HSE06 without dispersion (on r2SCAN+rVV10's structures) run on MgSnO2(OH)2 (C2/m), scheme: MBD-FI, parts: layers finished: exfoliation energy (HSE06, no vdW correction) = 45.0 meV/Å²
the tool for HSE06 with many-body dispersion run on AlSiS3 (R-3), scheme: MBD-FI, parts: layers finished: exfoliation energy (HSE06, no vdW correction) = -2.5 meV/Å²
HSE06 without dispersion (on r2SCAN+U+rVV10's structures) run on CoMoTeO6 (P21212), scheme: MBD-FI, parts: layers finished: exfoliation energy (HSE06, no vdW correction) = 1.9 meV/Å²
HSE06 without dispersion (on r2SCAN+rVV10's structures) run on TaHS2 (R3m), scheme: MBD-FI, parts: layers finished: exfoliation energy (HSE06, no vdW correction) = -3.0 meV/Å²